- an O vacancy near the interface of orthorhombic HfO2(100) on amorphous Al2O3, 3.9 Å into the amorphous Al2O3 from interface 2, at a site bonded to 3 Al: DFT-HSE06 (remark: one site in one model; a metastable level; a nearby site is lower; a lower state of another sort isn't counted; includes a wider rearrangement of the stack; not converged with the cell's size; a lower structure may be missing; this method missed its lab check) CTL (+2/+1) relative to the o-HfO2 VBM 4.73 eV, EC − ε(+2/+1) for orthorhombic HfO2 1.30 eV, (+2/+1) charge transition level above the a-Al2O3 VBM 4.34 eV, energy from the +2/+1 transition level up to the amorphous Al2O3 CBM 1.10 eV
- O vacancy near the o-HfO2(100)/a-SiO2 interface, 4.5 Å inside o-HfO2 from interface #2, site with 3 Hf neighbours: DFT-r2SCAN (remark: one site in one model; the same calculation in HSE06 missed its lab check) CTL (+2/+1) relative to the o-HfO2 VBM 2.75 eV, CTL (+1/0) relative to the o-HfO2 VBM 3.30 eV, CTL (0/-2) relative to the o-HfO2 VBM 4.50 eV